Simulation summary

Task: estimate the SCAN+rVV10 result for Pd7Ti (space group Fm-3m, #225).
Answer: density of states within about 0.2 eV of the Fermi level 1.047 states/eV per atom

Task: estimate the DFT-LDA result for Al2S2Se (space group Imm2, #44).
Answer: volume 21 Å³/atom